Crystal; Case; Theory; Remark; Initial mean ICOHP of intact P–In backbonds, surface P later bonded to 1 added O [eV]; ICOHP_avg,after of retained P–In back bonds for surface P coordinated by 1 added O [eV]
initially clean InP(110) after adsorption of 0.7 O atoms per nm²; simulation cell with a 1.47 nm² cross-section parallel to the surface; r²SCAN+rVV10; "from a provisional projection; this coverage is unstable against its neighbours, or a lower structure was missed"; -4.80; -4.23